Calculated properties

Compound  Space group  Case  Functional  Remark  Nearest-neighbour distance d_NN of Ta (neighbour: O), charge +3 [Å]  Δr(Ta) from the lattice site, q = +3 [Å]  Nearest-neighbour distance d_NN of Ta (neighbour: O), charge +2 [Å]  Δr(Ta) from the lattice site, q = +2 [Å]
Zn2SnO4  P4122  Ta on Zn's site, on the 4a site with 6 O neighbours at a mean 2.13 Å  DD-RSH-CAM  this charge state isn't settled  1.90  0.05  2.00  0.02